First-principles data

Formula & Space group & System & Theory & Remark & Result \\
\hline
Y$_4$AsO$_4$Cl & No. 10 & +0.5% [010] uniaxial strain & MACE-MPA-0+D3(BJ) (machine-learned potential) & - & average volume per atom 17.2 A^3/atom \\
Mn2P2O7 & P21/c & +0.8% biaxial strain in the (001) plane & DFT (LDA) & not the ground state & hole conductivity effective mass (directional harmonic mean) 1.601 m₀; largest atomic spin magnetic moment 4.464 μB; strain-induced change in total energy 0.596 meV per atom; mean in-plane stress σ$_∥$ (positive = tensile) 1.304 GPa \\